r2SCAN+rVV10 predicts that a Ra₂InSb₂F(2 1 1) slab (P4₂/mcm) has an E_surf of 0.55 J/m2.
HSE06 with spin-orbit coupling where it matters, over all directions predicts that ilmenite-type calcium tin oxide has a me* of 0.39 m0.
r2SCAN meta-GGA predicts that the (1 0 -1) surface plane of zirconium telluride Zr₁₉Te₂₀ (Pm) has an E_surf of 0.87 J/m2.
r2SCANh predicts that RuSi₁₅C₁₆ (P3m1) has a volume per atom of 10.4 Å3/atom.
r2SCAN+rVV10 gives KMo35Sb14P28 (P-6) a bulk modulus K of 51 GPa.
r2SCAN meta-GGA predicts that the (1 1 0) surface plane of Mn-Fe-Zn-Al compound Mn₃FeZnAl₃ (P4mm) has an E_surf of 1.69 J/m2.
DFT (PBEsol) gives the (0 0 1) surface plane of Ni-Cd-Ga-Pb compound Ni₄CdGa₃Pb (P4/nmm) (no spin) an electron work function of 4.02 eV.
r2SCAN meta-GGA predicts that a H interstitial defect in Na-Au-In-Pb compound NaAuIn₃Pb (Cmcm) has a binding energy of a single interstitial H atom of -0.73 eV, a ΔV on adding one H atom of 10.1 Å^3 and a net spin moment change of the simulation cell after inserting one hydrogen atom of 0.00 Bohr magnetons.